DFT results

## Nb4AsP3 (Cm), +3% biaxial strain in the (001) plane, other dimensions held
LDA results
avg. NN distance r$_{NN}$: 2.562 Å
shortest P–X distance (X in the first shell): 2.552 Å
first-shell P bond distance (max.): 2.586 Å

## TiWO5 (Amm2)
MACE-MPA-0 (machine-learned potential) results
minimum optical phonon frequency ω$_{min}$ at the Γ point (imaginary modes negative): -364.1 cm-1